| Crystal | Space group | Case | Theory | Remark | Lowest stable charge state [e] |
|---|---|---|---|---|---|
| Al$_{7}$BN$_{8}$ | No. 8 | substitutional Cr on the B site, alloy with an ordered atomic arrangement | HSE06 hybrid DFT | the carriers may be the host's own; a charge may not be stable; this method missed its lab check | -2 |
| FeSi-type RuSi | No. 198 | Ar in an interstitial position | HSE06 hybrid DFT | a lower state may be missing; the carriers may be the host's own; a further charge may be stable; this method missed its lab check | 0.00 |
| zinc tin oxide Zn$_{2}$SnO$_{4}$ | No. 91 | F in an interstitial position | r2SCAN with HSE06 band edges | a lower state may be missing | -1 |
| ordered Mg$_{0.75}$Cd$_{0.25}$Te | No. 215 | substitutional O on the Te site, alloy with an ordered atomic arrangement | HSE06 hybrid DFT | a charge may not be stable | -2 |
| rhombohedral Sb$_{2}$Te$_{3}$ | - | substitutional Pt on the Sb site | HSE06 hybrid DFT | a lower state may be missing; a charge may not be stable; a further charge may be stable; this method missed its lab check | -1 |
| ferroelectric TaLiO$_{3}$ | - | substitutional Rh on the Ta site | DD-RSH-CAM | a further charge may be stable | -4 |
| ferroelectric orthorhombic HfO$_{2}$ | - | Al in an interstitial position | DD-RSH-CAM | a lower state may be missing; a further charge may be stable; this method missed its lab check | -3 |